Crystal  Case  Method  Remark  Result
Si(111), with one H on each top Si atom  etch step (*Si)3SiF + HF(g) + NH3(g) → (*Si)2SiF2 + *SiH + NH3(g) (HF breaking the Si-Si back bond, with NH3 as the proton's relay), 1.15 nm² cell  rev-vdW-DF2//r2SCAN+rVV10  r2SCAN+rVV10 missed its lab check on barriers; a higher saddle may lie on the way; the saddle covers only a later part of the step  energy barrier from the adsorbed state 1.49 eV; transition-state energy vs. reactants at infinite separation 0.57 eV
Si0.5Ge0.5(100)-(2×1), with one H on each dimer atom  etch step (*Ge)2(*SiH)GeH + H2O2(g) → (*Ge)(*SiH)GeH(OH) + *Ge(OH) (H2O2 breaking the Ge-Ge back bond), 1.22 nm² cell  rev-vdW-DF2//r2SCAN+rVV10  r2SCAN+rVV10 missed its lab check on barriers; a higher saddle may lie on the way; a lower path may exist; a structure isn't fully relaxed; one random arrangement of the alloy; other bonds change too; the etchant has already bound at the start; the saddle may be that of another motion  E_a (relative to an intermediate) 3.22 eV; transition-state energy vs. reactants at infinite separation 0.20 eV